Computed values

| Crystal | Space group | Case | Functional | Remark | Result |
|---|---|---|---|---|---|
| gaseous Rh(CO)(NO) | - | name: carbonyl(nitrosyl)rhodium | ωB97X-D3(BJ) | - | d(Rh–C) 1.880 angstrom; d(Rh–N) 1.735 angstrom; angle between the Rh–C and Rh–N bonds 112 ° |
| α-quartz SiO2 | P3221 | Sn on Si's site next to interstitial Cu, charge +1, atom: O with 1 Si at 1.65 Å, 1 Cu at 1.89 Å and 1 Sn at 1.99 Å, 1.9 Å from the defect | PBEsol ΔSCF on r2SCAN geometries | such values missed their lab check | O 1s XPS chemical shift relative to the defect-free host 1.18 eV |
| amorphous InGaZnO4 generated with a cooling rate of 3 K/ps | - | O atom (bonded to 2 In, 1 Ga and 1 Zn; to 2 In and 1 Ga without the defect; 2.16 Å from the defect) at an O vacancy holding one H (charge -1; as H on metal; the missing O was bonded to 2 In and 1 Zn; nearest metals In at 1.8 Å, In at 1.8 Å, Zn at 2.0 Å, Ga at 3.0 Å and Ga at 3.4 Å) | r2SCAN | such values missed their lab check; a learned potential made the glass; metals trap two of the electrons, and in HSE06 such forms are almost never as stable as charge +1 | electric quadrupole coupling constant C_Q of the O-17 nucleus 3.22 MHz; quadrupolar asymmetry 0.53 |
| beta-N4Si3 | - | cadmium replacing silicon, spin magnetic moments of 1 and 0 μB in charge states -1 and -2, respectively | HSE06 | such values missed their lab check | emission bandwidth at 0 K for electron capture by a center of charge -1 0.60 eV; emission linewidth at 0 K for hole capture by the -2 charge state 0.51 eV |
| a free-standing (001) film of 6 cation layers cut from anatase (I41/amd) TiO2 | - | 2×2 cell, with 3 NH3 taken up on each face per 57 Å² cell | r2SCAN+rVV10 | not checked against measurements; sensitive to the arrangement of H | average bond length d_avg in cation layer 1 counted from the side where the vacuum level is higher 1.908 angstrom; average bond length d_avg in cation layer 2 counted from the side where the vacuum level is higher 1.945 angstrom; average bond length d_avg in cation layer 3 counted from the side where the vacuum level is higher 1.945 angstrom; average bond length d_avg in cation layer 4 counted from the side where the vacuum level is higher 1.945 angstrom; average bond length d_avg in cation layer 5 counted from the side where the vacuum level is higher 1.944 angstrom; average bond length d_avg in cation layer 6 counted from the side where the vacuum level is higher 1.918 angstrom |
| gaseous MnBr(CO)5 | - | name: bromopentacarbonylmanganese | ωB97M-V without VV10//ωB97X-D3(BJ) | - | electric dipole moment 3.63 D |
| otherwise H-passivated Si(001)-2×1 surface with rebonded SB steps | - | reaction Ge2H6(g) → Ge2H5* + H* (dissociative adsorption) at two neighbouring rebonded atoms at a step's foot (bare Si and bare Si), 4.73 nm² surface cell | rev-vdW-DF2//r2SCAN+rVV10 | r2SCAN+rVV10 missed its lab check on barriers; the saddle may be that of another motion | activation barrier relative to the adsorbed state 0.04 eV; apparent activation energy (TS relative to the separated reactants) -0.60 eV; ΔE‡_rev 2.16 eV; overall barrier height, largest energy difference between any state and a later, higher one 0.04 eV |
| HfO2(-111) (monoclinic, hydroxylated, terminal OH 2.3/nm², bridging OH 2.3/nm²) | - | band of the O-H stretch of hydrogen-bonded OH bonded to two Hf (one mode per cell) at the reacting site before the step O-H* + SiMe2(NMe2)2 → O-SiMe2(NMe2)* + HNMe2, cell area 1.3 nm² | r2SCAN+rVV10 | such values missed their lab check in r2SCAN+rVV10; rough for a hydrogen-bonded group | anharmonic frequency (Morse estimate) 2813 cm^-1 |
| ZrO2 in the polar orthorhombic Pca2₁ phase with La on 12.5% of the cation sublattice, layered by filling adjacent cation planes ⊥ b in turn, and charge-compensating vacancies on 3.12% of O sites | - | stress-free Zr28La4O62 supercell, uniform polarization switching through the Pbcm phase, oxygen passing through the cation planes | HSE06 on r2SCAN+rVV10 geometries | includes an atom's hop to another site | calculated band-gap energy (at the transition state) 4.8 eV |
| TiBr4(ads) on clean Ir(111) | - | 0.98 intact molecules per nm² | r2SCAN+rVV10 | - | Bader charge on the adsorbate (net, positive for electron loss) 0.02 e; Δφ upon adsorption -0.16 eV |
| SiF(CH3)3* fragmentation step giving SiF(CH3)2* + CH3* on an Mo(110) slab | - | - | r2SCAN+rVV10//rev-vdW-DF2 | the same calculation in rev-vdW-DF2 missed its lab check; a lower path, on which other bonds change too, may exist | forward barrier E_a,fwd, referenced to the adsorbed reactant 1.57 eV; transition-state energy referenced to the vapour-phase reactant 0.89 eV |
| gaseous Si2H6 | - | name: disilane | binary-encounter-Bethe (BEB) theory on Hartree-Fock orbitals with an ωB97M-V threshold | not checked against measurements | total ionisation cross section σ_ion for 12 eV electrons 0.236 Å²; total ionisation cross section σ_ion for 15 eV electrons 1.40 Å²; total ionisation cross section σ_ion for 20 eV electrons 3.76 Å²; total ionisation cross section σ_ion for 30 eV electrons 6.91 Å²; total ionisation cross section σ_ion for 50 eV electrons 8.78 Å²; total ionisation cross section σ_ion for 70 eV electrons 8.81 Å² |